Calculated properties

Compound  System  Functional  Remark  Isotropic hyperfine parameter a for In-115 [MHz]  ¹¹⁵In hyperfine coupling tensor principal component (smallest in magnitude) [MHz]  Intermediate-magnitude principal value of the ¹¹⁵In hyperfine tensor [MHz]  Largest-magnitude principal value of the ¹¹⁵In hyperfine tensor [MHz]
In-Ga-Zn oxide (amorphous, 1:3:2 metal atomic ratio)  In atom (neighbours O at 2.11, 2.18, 2.18, 2.22, 2.23 and 2.26 Å; nearest metal Ga at 3.06 Å; 4.13 Å from the defect) at interstitial H (charge 0; as H on metal; nearest metals Zn at 1.7 Å, Zn at 1.9 Å, Zn at 2.7 Å, In at 2.8 Å and Zn at 2.8 Å)  DFT (r2SCAN)  a learned potential made the glass; this method's Ga and In couplings were 30 to 70% too small in two measured radicals; the isotropic part lacks core polarization; this form is never the stable one in HSE06  -18.9  -17.5  -19.6  -19.7
In-Ga-Zn oxide (amorphous, 3:1:2 metal atomic ratio)  In atom (neighbours O at 2.07, 2.10, 2.11, 2.21 and 2.41 Å; nearest metal Zn at 3.01 Å; 2.28 Å from the defect) at an O vacancy (charge +1; the missing O was bonded to 4 In; nearest metals In at 1.9 Å, In at 2.2 Å, In at 2.3 Å, In at 2.4 Å and Ga at 3.4 Å)  DFT (r2SCAN)  not checked against measurements; a learned potential made the glass; it may ionize in a larger cell; this method's Ga and In couplings were 30 to 70% too small in two measured radicals; the isotropic part lacks core polarization  127  121  122  137
In-Ga-Zn oxide (amorphous, 2:1:3 metal atomic ratio)  In atom (neighbours O at 2.09, 2.11, 2.11, 2.14 and 2.22 Å; nearest metal Zn at 3.15 Å; 2.44 Å from the defect) at an O vacancy (charge +1; the missing O was bonded to 2 In, 1 Ga and 1 Zn; nearest metals In at 2.4 Å, In at 2.4 Å, Zn at 2.5 Å, Ga at 2.7 Å and Ga at 3.2 Å)  HSE06 on r2SCAN geometries  not checked against measurements; a learned potential made the glass; it may ionize in a larger cell; this method's Ga and In couplings were 30 to 70% too small in two measured radicals; the isotropic part lacks core polarization; this form is never the stable one in HSE06  164  160  160  173
In-Ga-Zn oxide (amorphous, 4:1:1 metal atomic ratio)  In atom (neighbours O at 2.06, 2.07, 2.12 and 2.22 Å; nearest metal Ga at 2.98 Å; 1.81 Å from the defect) with the most spin in its sphere at an O vacancy (charge +1; the missing O was bonded to 4 In; nearest metals In at 1.8 Å, In at 2.1 Å, In at 2.2 Å, In at 2.6 Å and In at 3.6 Å)  DFT (r2SCAN)  not checked against measurements; a learned potential made the glass; this method's Ga and In couplings were 30 to 70% too small in two measured radicals; the isotropic part lacks core polarization; this form is never the stable one in HSE06  1894  1831  1833  2017
amorphous In-Ga-Zn oxide (In:Ga:Zn = 1:1:2)  In atom (neighbours O at 2.12, 2.16, 2.17, 2.21, 2.24 and 2.26 Å; nearest metal Zn at 2.94 Å; 4.4 Å from the defect) at an O vacancy (charge +1; the missing O was bonded to 2 In, 1 Ga and 1 Zn; nearest metals Ga at 1.9 Å, In at 2.1 Å, Zn at 2.5 Å, In at 2.7 Å and Ga at 3.0 Å)  LAK on r2SCAN geometries  not checked against measurements; a learned potential made the glass; the isotropic part lacks core polarization; this form is never the stable one in HSE06  52.9  52.1  52.5  54.2
amorphous indium zinc oxide with an atomic In:Zn ratio of 1:5  In atom (neighbours O at 2.09, 2.10, 2.14, 2.20 and 2.57 Å; nearest metal Zn at 2.95 Å; 2.24 Å from the defect) at an O vacancy (charge +1; the missing O was bonded to 3 In; nearest metals In at 2.0 Å, In at 2.0 Å, In at 2.2 Å, Zn at 3.2 Å and Zn at 3.2 Å)  DFT (r2SCAN)  not checked against measurements; a learned potential made the glass; it may ionize in a larger cell; this method's Ga and In couplings were 30 to 70% too small in two measured radicals; the isotropic part lacks core polarization; this form is never the stable one in HSE06  421  391  397  476
InGaZnO₄ (amorphous)  In atom (neighbours O at 2.12, 2.13, 2.18 and 2.24 Å; nearest metal Ga at 2.79 Å; 1.79 Å from the defect) with the most spin in its sphere at an O vacancy holding one H (charge 0; as H on metal; the missing O was bonded to 1 In, 1 Ga and 1 Zn; nearest metals Ga at 1.6 Å, In at 1.8 Å, Ga at 2.6 Å, Ga at 3.5 Å and Ga at 3.6 Å)  LAK on r2SCAN geometries  not checked against measurements; a learned potential made the glass; the structure isn't a minimum in HSE06; the isotropic part lacks core polarization; this form is never the stable one in HSE06  2123  2032  2038  2298
amorphous indium zinc oxide with an atomic In:Zn ratio of 2:1  In atom (neighbours O at 2.07, 2.13, 2.15, 2.23 and 2.24 Å; nearest metal Zn at 3.03 Å; 2.29 Å from the defect) at an O vacancy (charge +1; the missing O was bonded to 3 In; nearest metals In at 1.8 Å, In at 2.3 Å, In at 3.4 Å, In at 3.6 Å and In at 3.7 Å)  DFT (r2SCAN)  not checked against measurements; a learned potential made the glass; it may ionize in a larger cell; this method's Ga and In couplings were 30 to 70% too small in two measured radicals; the isotropic part lacks core polarization; this form is never the stable one in HSE06  636  603  606  699
amorphous indium zinc oxide with an atomic In:Zn ratio of 1:2  In atom (neighbours O at 2.15, 2.18, 2.21, 2.25, 2.25 and 2.25 Å; nearest metal Zn at 2.98 Å; 3.53 Å from the defect) at an O vacancy (charge +1; the missing O was bonded to 2 In and 2 Zn; nearest metals In at 1.8 Å, Zn at 2.0 Å, In at 2.6 Å, Zn at 3.0 Å and Zn at 3.0 Å)  DFT (r2SCAN)  not checked against measurements; a learned potential made the glass; this method's Ga and In couplings were 30 to 70% too small in two measured radicals; the isotropic part lacks core polarization; this form is never the stable one in HSE06  -35.7  -34.8  -36.0  -36.3
amorphous In-Ga-Zn oxide (In:Ga:Zn = 3:1:1)  In atom (neighbours O at 2.09, 2.13, 2.17, 2.18, 2.21 and 2.55 Å; nearest metal In at 3.13 Å; 5.32 Å from the defect) at an O vacancy (charge +1; the missing O was bonded to 4 In; nearest metals In at 2.1 Å, In at 2.2 Å, In at 2.5 Å, In at 2.6 Å and In at 3.6 Å)  LAK on r2SCAN geometries  not checked against measurements; a learned potential made the glass; the structure isn't a minimum in HSE06; the isotropic part lacks core polarization; this form is never the stable one in HSE06  46.4  44.8  45.0  49.4
In-Ga-Zn oxide (amorphous, 10:1:1 metal atomic ratio)  In atom (neighbours O at 2.04, 2.11, 2.14, 2.19 and 2.19 Å; nearest metal In at 3.11 Å; 2.82 Å from the defect) at interstitial H (charge 0; as H on metal; nearest metals Zn at 1.7 Å, In at 2.2 Å, In at 2.8 Å, In at 3.0 Å and Ga at 3.2 Å)  LAK on r2SCAN geometries  a learned potential made the glass; the structure isn't a minimum in HSE06; the isotropic part lacks core polarization; this form is never the stable one in HSE06  -43.0  -41.7  -42.7  -44.6
In-Ga-Zn oxide (amorphous, 2:1:2 metal atomic ratio)  In atom (neighbours O at 2.06, 2.15, 2.19, 2.19, 2.33 and 2.60 Å; nearest metal Ga at 3.02 Å; 4.52 Å from the defect) at an O vacancy (charge +1; the missing O was bonded to 3 In and 1 Ga; nearest metals Ga at 1.8 Å, In at 2.4 Å, In at 2.4 Å, In at 2.5 Å and Ga at 3.6 Å)  LAK on r2SCAN geometries  not checked against measurements; a learned potential made the glass; the isotropic part lacks core polarization; this form is never the stable one in HSE06  82.0  80.0  81.0  83.0
In-Ga-Zn oxide (amorphous, 1:2:1 metal atomic ratio)  In atom (neighbours O at 2.16, 2.16, 2.16, 2.18, 2.25 and 2.38 Å; nearest metal Zn at 3.08 Å; 6.13 Å from the defect) at an O vacancy (charge +1; the missing O was bonded to 1 In, 1 Ga and 1 Zn; nearest metals Ga at 1.9 Å, Zn at 2.0 Å, In at 2.6 Å, In at 3.1 Å and Ga at 3.4 Å)  LAK on r2SCAN geometries  not checked against measurements; a learned potential made the glass; the isotropic part lacks core polarization; this form is never the stable one in HSE06  59.1  56.8  56.9  63.7
amorphous indium gallium oxide with an atomic In:Ga ratio of 3:1  In atom (neighbours O at 2.09, 2.13, 2.19, 2.28, 2.36 and 2.38 Å; nearest metal In at 3.10 Å; 4.92 Å from the defect) at an O vacancy (charge +1; the missing O was bonded to 1 In and 2 Ga; nearest metals Ga at 1.7 Å, In at 2.1 Å, Ga at 2.1 Å, Ga at 3.2 Å and In at 3.2 Å)  DFT (r2SCAN)  not checked against measurements; a learned potential made the glass; this method's Ga and In couplings were 30 to 70% too small in two measured radicals; the isotropic part lacks core polarization; this form is never the stable one in HSE06  96.0  93.0  94.0  101
In-Ga-Zn oxide (amorphous, 5:1:6 metal atomic ratio)  In atom (neighbours O at 2.08, 2.11, 2.14, 2.17 and 2.20 Å; nearest metal Zn at 3.06 Å; 4.86 Å from the defect) at an O vacancy holding one H (charge 0; as H on metal; the missing O was bonded to 2 In and 2 Zn; nearest metals In at 2.0 Å, Zn at 2.0 Å, In at 2.2 Å, Zn at 2.7 Å and Ga at 3.6 Å)  LAK on r2SCAN geometries  not checked against measurements; a learned potential made the glass; the isotropic part lacks core polarization; this form is never the stable one in HSE06  23.3  22.1  22.2  25.5
In-Ga-Zn oxide (amorphous, 2:1:1 metal atomic ratio)  In atom (neighbours O at 2.06, 2.12, 2.16, 2.18 and 2.29 Å; nearest metal In at 3.07 Å; 2.04 Å from the defect) with the most spin in its sphere at an O vacancy (charge +1; the missing O was bonded to 3 In and 1 Zn; nearest metals In at 2.0 Å, Zn at 2.1 Å, In at 2.3 Å, In at 2.3 Å and In at 3.7 Å)  HSE06 on r2SCAN geometries  not checked against measurements; a learned potential made the glass; it may ionize in a larger cell; this method's Ga and In couplings were 30 to 70% too small in two measured radicals; the isotropic part lacks core polarization; this form is never the stable one in HSE06  1455  1414  1416  1535
amorphous indium gallium oxide with an atomic In:Ga ratio of 1:1  In atom (neighbours O at 2.05, 2.15, 2.17, 2.21 and 2.21 Å; nearest metal Ga at 2.96 Å; 4.2 Å from the defect) at an O vacancy (charge +1; the missing O was bonded to 2 In and 1 Ga; nearest metals In at 2.0 Å, In at 3.0 Å, Ga at 3.1 Å, Ga at 3.2 Å and Ga at 3.3 Å)  LAK on r2SCAN geometries  not checked against measurements; a learned potential made the glass; the isotropic part lacks core polarization; this form is never the stable one in HSE06  58.4  56.6  56.7  61.8
In-Ga-Zn oxide (amorphous, 1:4:1 metal atomic ratio)  In atom (neighbours O at 2.10, 2.14, 2.18, 2.19 and 2.28 Å; nearest metal Ga at 2.97 Å; 5.08 Å from the defect) at an O vacancy (charge +1; the missing O was bonded to 1 In and 2 Ga; nearest metals In at 1.6 Å, Ga at 2.6 Å, Ga at 3.1 Å, Zn at 3.3 Å and Ga at 3.4 Å)  LAK on r2SCAN geometries  not checked against measurements; a learned potential made the glass; the isotropic part lacks core polarization; this form is never the stable one in HSE06  48.3  47.8  48.1  49.0
amorphous indium gallium oxide with an atomic In:Ga ratio of 1:5  In atom (neighbours O at 2.09, 2.15, 2.33 and 2.44 Å; nearest metal Ga at 2.85 Å; 3.11 Å from the defect) with the most spin in its sphere at an O vacancy holding one H (charge 0; as H on metal; the missing O was bonded to 3 Ga; nearest metals Ga at 1.7 Å, Ga at 1.9 Å, Ga at 2.2 Å, In at 3.1 Å and Ga at 3.4 Å)  DFT (r2SCAN)  not checked against measurements; a learned potential made the glass; this method's Ga and In couplings were 30 to 70% too small in two measured radicals; the isotropic part lacks core polarization; this form is never the stable one in HSE06  6465  6391  6393  6611
In-Ga-Zn oxide (amorphous, 4:2:3 metal atomic ratio)  In atom (neighbours O at 2.10, 2.11, 2.18, 2.21 and 2.32 Å; nearest metal In at 3.09 Å; 2.02 Å from the defect) at an O vacancy (charge +1; the missing O was bonded to 2 In and 1 Ga; nearest metals Ga at 1.7 Å, In at 2.0 Å, In at 2.1 Å, In at 3.1 Å and Ga at 3.2 Å)  LAK on r2SCAN geometries  not checked against measurements; a learned potential made the glass; the isotropic part lacks core polarization; this form is never the stable one in HSE06  552  516  518  621
amorphous indium zinc oxide with an atomic In:Zn ratio of 1:1  In atom (neighbours O at 2.10, 2.12, 2.13 and 2.14 Å; nearest metal Zn at 3.22 Å; 2.0 Å from the defect) with the most spin in its sphere at an O vacancy (charge +1; the missing O was bonded to 2 In and 2 Zn; nearest metals Zn at 1.9 Å, In at 2.0 Å, In at 2.1 Å, Zn at 2.3 Å and Zn at 3.1 Å)  DFT (r2SCAN)  not checked against measurements; a learned potential made the glass; it may ionize in a larger cell; this method's Ga and In couplings were 30 to 70% too small in two measured radicals; the isotropic part lacks core polarization; this form is never the stable one in HSE06  1113  1075  1078  1186
In-Ga-Zn oxide (amorphous, 2:3:1 metal atomic ratio)  In atom (neighbours O at 2.06, 2.08, 2.18, 2.20 and 2.37 Å; nearest metal Zn at 3.25 Å; 4.43 Å from the defect) at an O vacancy (charge +1; the missing O was bonded to 2 In and 2 Ga; nearest metals Ga at 1.8 Å, Ga at 2.1 Å, In at 2.2 Å, In at 2.5 Å and Zn at 3.3 Å)  LAK on r2SCAN geometries  not checked against measurements; a learned potential made the glass; the isotropic part lacks core polarization; this form is never the stable one in HSE06  104  99.0  100  112
In-Ga-Zn oxide (amorphous, 5:1:3 metal atomic ratio)  In atom (neighbours O at 2.00, 2.15, 2.19, 2.20 and 2.26 Å; nearest metal Zn at 2.92 Å; 2.2 Å from the defect) at an O vacancy (charge +1; the missing O was bonded to 3 In and 1 Zn; nearest metals Zn at 1.8 Å, In at 2.2 Å, In at 2.3 Å, In at 2.5 Å and In at 3.6 Å)  DFT (r2SCAN)  not checked against measurements; a learned potential made the glass; it may ionize in a larger cell; this method's Ga and In couplings were 30 to 70% too small in two measured radicals; the isotropic part lacks core polarization; this form is never the stable one in HSE06  572  537  542  638
amorphous indium gallium oxide with an atomic In:Ga ratio of 2:1  In atom (neighbours O at 2.04, 2.08, 2.16 and 2.51 Å; nearest metal In at 3.10 Å; 1.86 Å from the defect) with the most spin in its sphere at an O vacancy (charge +1; the missing O was bonded to 3 In and 1 Ga; nearest metals In at 1.9 Å, In at 2.1 Å, Ga at 2.2 Å, In at 2.7 Å and Ga at 3.3 Å)  LAK on r2SCAN geometries  not checked against measurements; a learned potential made the glass; the isotropic part lacks core polarization; this form is never the stable one in HSE06  3571  3471  3477  3764